r²SCAN predicts that Sc11Mg9Ni4 [Cmmm] has a calculated electronic band gap of 0.00 eV.
PBEsol gives monoclinic MgSi [P21/m] a ΔH_f of -0.06 eV per atom.
r²SCAN gives the (30-31) surface of HoMgIn [P-62m] a specific surface energy of 1.21 J/m².
r²SCAN gives ilmenite-type ZnTiO3 a V/N of 10.3 Å^3/atom.
HSEsol gives orthorhombic Cs10BiAsS8Cl4 [Imm2] a calculated electronic band gap of 2.41 eV.
r²SCAN predicts that triclinic Fe2GeO5 [P-1] has a ΔH_f of -1.68 eV per atom.
r²SCAN+U+rVV10 gives monoclinic PdNb2O6 [C2/c] a ρ_calc of 4.92 g/cm^3 and an E_hull (compound itself excluded from the hull) of 209 meV/atom.
r²SCAN gives the (001) surface plane of tetragonal Ti2Pd9Sb [P4/mmm] a specific surface energy of 1.25 J/m².